Within PET-OMat-S+D3(BJ) (machine-learned potential), Cs2CaZnBr6 (space group #225) is found to have an E_f of -1.9 eV per atom.
Within PBE, LaLuZr2O7 (space group #74) (remark: doubtful: it includes the strain energy of another functional's geometry) is found to have an E_f of -3.4 eV per atom.
Within PET-OMAD-S (machine-learned potential), YInAlN3 (space group P-3m1) (P-3m1 order with 33% unlike pairs) is found to have an E_f of -0.9 eV per atom.
Within r²SCAN+rVV10, FeBi (space group #63) (remark: not the ground state; doubtful: it includes the strain energy of another functional's geometry) is found to have an E_f of 0.4 eV per atom.
VTiSi (space group #216) was studied in SevenNet-l3i5 (machine-learned potential), where its E_f equals 0.3 eV per atom.
LiCrOS (space group #156) was studied in PBEsol (remark: not the ground state), where its E_f equals -1.3 eV per atom.
K2AuBiI6 (space group #225) was studied in revPBE (remark: doubtful: it includes the strain energy of another functional's geometry), where its E_f equals -0.8 eV per atom.
Within PBEsol, WVC2 (space group #25) is found to have an E_f of -0.2 eV per atom.
Hf3GeO8 (space group #10) was studied in revPBE (remark: doubtful: it includes the strain energy of another functional's geometry), where its E_f equals -2.8 eV per atom.
Within LDA, SbBiSe2Te (space group #160) (remark: doubtful: it includes the strain energy of another functional's geometry) is found to have an E_f of -0.2 eV per atom.
Within PBEsol, LiBr2F (space group P4/mmm) is found to have an E_f of -1.2 eV per atom.
Hf2TiNiSi4 (space group #6) was studied in PET-OMat-S (machine-learned potential), where its E_f equals -0.5 eV per atom.